When tetragonal Cs₂In₂IBr₅ in #79 is calculated with r²SCAN+rVV10, the volume is 38.0 Å³/atom.